Ga2SiSe (I-42d)
functional: MACE-MPA-0+D3(BJ) (machine-learned potential)
incompressibility: 62 GPa

Ca6Y2O (Fm-3m)
functional: PET-OMat-S (machine-learned potential)
incompressibility: 23 GPa